Simulation summary

- Ag2Nb4O11 in C2/m: DFT-r2SCAN formation energy per atom -2.40 eV per atom